* monoclinic Au3AlGa2Se6 [C2/m]: rMS-RPBEl directional harmonic mean hole mass ⟨1/mh*⟩⁻¹ 0.562 m_e